First-principles data

We ran DD-PBE0 on HSE06 geometries on a substitutional Co impurity (CoSi) in silicon-I (charge -1, spin 1, about Cs symmetry, nucleus: Si with 4 Si at 2.34 to 2.36 Å, 5.93 Å from the atom with the most spin) and found that its integrated spin magnetization in the atom's Voronoi volume is 0.019 electrons.